PET-OMat-S (machine-learned potential) run on tetragonal Ga4Cu2VZr [P4mm, #99] finished: K_0 = 98 GPa
MACE-MPA-0 (machine-learned potential) run on TaCu5 [C2/m] finished: K_0 = 143 GPa
PET-MAD-S 1.6 (machine-learned potential) run on tetragonal Ir4Ta4LaBa3 [I4mm, #107] finished: K_0 = 42 GPa
r2SCAN run on cubic GaAg3 [Pm-3m, #221] finished: K_0 = 98 GPa
r2SCAN run on B2 iron rhodium [Pm-3m, #221] finished: K_0 = 221 GPa
PBEsol run on orthorhombic Mo5NbTa6 [Immm, #71] finished: K_0 = 236 GPa
PET-OMAD-S (machine-learned potential) run on Mg4Sn3S7 [Imm2] finished: K_0 = 65 GPa
PBEsol run on trigonal W4V2C3N3 [P3m1, #156], same cell size and shape as Nb2W4C3N3 finished: K_0 = 267 GPa
HSE06 run on tetragonal GaAg2Ca3 [P4/mmm, #123] finished: K_0 = 36 GPa
PET-OMat-S (machine-learned potential) run on tetragonal Sn3NiEu [I4mm, #107] finished: K_0 = 61 GPa
PET-OMat-S (machine-learned potential) run on cubic GaNiRhLi [F-43m, #216] finished: K_0 = 139 GPa
PBEsol run on monoclinic Cu11Co [C2/m, #12] finished: K_0 = 172 GPa
PET-OMAD-S (machine-learned potential) run on rhombohedral B2Al5P7 [R3m, #160] finished: K_0 = 95 GPa
MACE-MPA-0 (machine-learned potential) run on tetragonal Al2Rh4FeIn [P4/mmm, #123] (remark: not the ground state) finished: K_0 = 191 GPa
PET-OMat-S (machine-learned potential) run on Mg2Hf2Sc [I4/mmm] finished: K_0 = 65 GPa
PET-OMat-S (machine-learned potential) run on tetragonal In3Rh2Fe [P4/mmm, #123] (remark: not the ground state) finished: K_0 = 116 GPa